Calculated properties

an unsupported 6-cation-layer slab model of the (11-20) surface of α-Ga2O3 (corundum, R-3c) (indexed on a 5.0 × 5.0 × 13.4 Å cell, with 4 H2O taken up on each face per 39 Å² cell) was studied in one-shot HSE06 on r2SCAN+rVV10 orbitals and geometries (remark: not checked against measurements; some molecules are loosely bound and turn easily; sensitive to the arrangement of H), where its change in ionisation energy from the bare film (from the bulk band edge, mean of both faces) equals -1.04 eV.
An In atom (bonded to 5 O; 3.76 Å from the defect) at an O vacancy holding two H (charge +2; as one H on metal and a hydroxyl; the missing O was bonded to 4 In; nearest metals In at 2.0 Å, In at 2.1 Å, In at 2.4 Å, In at 2.6 Å and In at 3.5 Å) in amorphous oxide of In and Zn in the atomic ratio 1:1 was studied in r2SCAN meta-GGA (remark: such values missed their lab check, which had only other elements; a learned potential made the glass), where its quadrupole coupling C_Q of ¹¹⁵In equals 181 MHz and its field-gradient asymmetry η equals 0.40.